| Formula | Symmetry | lab value | Functional | Formation energy [eV per atom] |
|---|---|---|---|---|
| MoLaO3 | Pnma, #62 | - | r²SCAN+U | -2.96 |
| As2PoTe2 | C2/m, #12 | - | r²SCAN+rVV10 | 0.02 |
| PdCuS2 | Pmna, #53 | - | r²SCAN | -0.34 |
| CdNa2S2 | Pbcn, #60 | - | r²SCAN | -1.09 |
| Pt2RhMn | P4/mmm, #123 | - | r²SCAN | -0.44 |
| RbSiON | Pca2_1, #29 | - | r²SCAN | -1.81 |
| barium metasilicate | Pna2_1, #33 | BaSiO3 (P212121): formation enthalpy -1618 kJ/mol (298 K) | HSE06 | -3.09 |
| Ti2BS | P63/mmc | - | PBE | -1.10 |